Computed values

[harmonic transition-state theory on RPBE//rev-vdW-DF2] detachment of the CCHCHCHCH ring from Ir(cyclo[CCHCHCHCH])(CH₂CHCHCH₂)* on Ir(111), with the ring and Ir(CH₂CHCHCH₂) both remaining adsorbed (remark: an adsorbate's ring lies on the surface, and has nearly left its metal; the saddle has no imaginary mode on a rigid slab): log10 of the forward rate constant in s⁻¹ at 200 °C = 3.2, log10 of the forward rate constant in s⁻¹ at 300 °C = 5.0, log10 of the forward rate constant in s⁻¹ at 400 °C = 6.3
[harmonic transition-state theory on RPBE//rev-vdW-DF2] reaction AlH3(N(CH3)3)* → AlH2(N(CH3)3)* + H* on Al/Ni-terminated NiAl(110) precovered with 3.0 (EtCp) per nm², 1.64 nm² cell (remark: may be too fast, as any rise to the separated fragments isn't counted): log10 of the forward rate constant in s⁻¹ at 200 °C = 13.0, log10 of the forward rate constant in s⁻¹ at 300 °C = 13.1, log10 of the forward rate constant in s⁻¹ at 400 °C = 13.1
[harmonic transition-state theory on optB88-vdW//rev-vdW-DF2] the reaction Ru(cymene)(chd)* → Ru(cyclo[CH2CHCHCHCHCH])(cymene)* + H* on Ru(10-15) precovered with 11.8 H per nm², 1.69 nm² cell, chd: 1,3-cyclohexadiene, cymene: p-cymene (remark: the same calculation in rev-vdW-DF2 missed its lab check on clean surfaces' barriers; an adsorbate's ring lies on the surface, and has nearly left its metal; an adsorbed state may be short-lived; it may split as it lands; no saddle, as the path falls straight to the products; may be too fast, as any rise to the separated fragments isn't counted): log10 of the forward rate constant in s⁻¹ at 200 °C = 11.7, log10 of the forward rate constant in s⁻¹ at 300 °C = 11.8, log10 of the forward rate constant in s⁻¹ at 400 °C = 11.9
[harmonic transition-state theory on rev-vdW-DF2] dissociation of adsorbed SiH₂Br₂ to adsorbed SiHBr₂ and H on Sc/Si-terminated ScSi(010) (unit cell with c < a < b) (remark: this method missed its lab check on barriers; an adsorbate has partly split; it probably has a faster way to split; further bonds break past the saddle): log10 of the forward rate constant in s⁻¹ at 200 °C = 6.8, log10 of the forward rate constant in s⁻¹ at 300 °C = 7.9, log10 of the forward rate constant in s⁻¹ at 400 °C = 8.7, log10 of the reverse rate constant in s⁻¹ at 300 °C, per site at unit coverages = 13.1
[harmonic transition-state theory on RPBE//rev-vdW-DF2] the reaction NiCp(NO)* → Ni(NO)* + (Cp)* on Al-terminated Ni2Al3(10-11) (remark: it probably has a faster way to split; no saddle, and the path may rise further): log10 of the forward rate constant in s⁻¹ at 200 °C = 9.8, log10 of the forward rate constant in s⁻¹ at 300 °C = 10.4, log10 of the forward rate constant in s⁻¹ at 400 °C = 10.8, base-10 logarithm of the reactive sticking coefficient at 300 °C = 0.0
[harmonic transition-state theory on RPBE//rev-vdW-DF2] bond cleavage in adsorbed CNH₂ yielding CNH* + H* on the Mo/Si termination of tetragonal MoSi₂(110): log10 of the forward rate constant in s⁻¹ at 200 °C = 2.2, log10 of the forward rate constant in s⁻¹ at 300 °C = 4.1, log10 of the forward rate constant in s⁻¹ at 400 °C = 5.5, log10 of the reverse rate constant in s⁻¹ at 300 °C, per site at unit coverages = 6.5
[harmonic transition-state theory on rev-vdW-DF2] the reaction CH3CH(CH3)OH* → CH3C(CH3)OH* + H* on Mo(110) precovered with 1.7 PhEt per nm², 1.75 nm² cell, PhEt: ethylbenzene (remark: this method missed its lab check on clean surfaces' barriers; the search may have missed a lower arrangement of the layer; may be too fast, as any rise to the separated fragments isn't counted): log10 of the forward rate constant in s⁻¹ at 200 °C = 4.0, log10 of the forward rate constant in s⁻¹ at 300 °C = 5.6, log10 of the forward rate constant in s⁻¹ at 400 °C = 6.7
[harmonic transition-state theory on RPBE//rev-vdW-DF2] reaction Ru(Me-amd)2* → Ru(CH3NC(CH3)NCH2)(Me-amd)* + H* on Al/Ru-terminated RuAl(110), Me-amd: N,N'-dimethylacetamidinate: log10 of the forward rate constant in s⁻¹ at 200 °C = 6.8, log10 of the forward rate constant in s⁻¹ at 300 °C = 7.8, log10 of the forward rate constant in s⁻¹ at 400 °C = 8.6, log10 of the reverse rate constant in s⁻¹ at 300 °C, per site at unit coverages = 5.1